First-principles data

Crystal & System & Functional & Remark & Result \\
\hline
underdense amorphous InGaZnO4 of density 4.75 g/cm³ & O atom (bonded to 1 In, 1 Ga and 1 Zn; 3.59 Å from the defect) at interstitial H (charge -1; as H on metal; nearest metals In at 1.9 Å, In at 2.1 Å, In at 2.8 Å, In at 2.8 Å and Zn at 2.9 Å) & HSE06 on r2SCAN geometries & such values missed their lab check; a learned potential made the glass; the structure isn't a minimum in HSE06; usually not the lowest form at this charge & quadrupole coupling C_Q of ¹⁷O 3.96 MHz \\
amorphous In-Ga-Zn-O (In:Ga:Zn = 5:1:3) & O atom (neighbours Zn at 1.92 Å (which has 4 O), Ga at 1.94 Å (5 O), In at 2.19 Å (5 O), In at 2.35 Å (6 O); 3.21 Å from the defect) at an O vacancy (charge +2; the missing O was bonded to 1 Ga and 2 Zn; nearest metals Zn at 2.4 Å, Ga at 2.5 Å, Zn at 2.7 Å, Zn at 3.0 Å and Zn at 3.4 Å) & r2SCAN meta-GGA & such values missed their lab check; a learned potential made the glass; includes a lasting rearrangement of the glass & quadrupole coupling C_Q of ¹⁷O -1.98 MHz; field-gradient asymmetry η 0.26 \\